compound & space group & case & method & typical Rh–Rh nearest-neighbor distance [Å] & typical nearest-neighbor distance from Rh to Ir [Å] & typical Ir–Ir nearest-neighbor distance [Å] \\
\hline
Ir & Fm-3m & randomly placed Rh atoms on Ir sites, 5.8 per 100 lattice sites & GGA-PBEsol & 3.45 & 2.70 & 2.70 \\